Computed values

- SiNH6F (#160), at 1 GPa: HSE06+D3 atomic volume 9.7 A^3/atom
- ZnSnO3 (#167): hybrid DFT (HSE06) atomic volume 11.4 A^3/atom